Computed values

formula  system  method  remark  density of states within about 0.2 eV of the Fermi level [states/eV per atom]  energy relative to the unstrained cell [meV/atom]  mean in-plane stress, positive in tension [N/m]
FeSe (iron selenide)  2D form, biaxial strain ε_∥ = +1.5%  LDA  doubtful  0.653  4.269  1.268